compound  space group  system  theory  remark  orientationally averaged electronic relative permittivity ε<sub>r</sub>,∞  isotropically averaged refractive index n(λ → ∞)
CaCdAsH  P63mc  +1% uniaxial strain along [11-20]  GAM  doubtful  9.296  3.049